Task: estimate the DFT-HSE06 result for NaAgMnBr4 (space group Imma).
Answer: theoretical minimum vertical gap between the valence and conduction bands 3.57 eV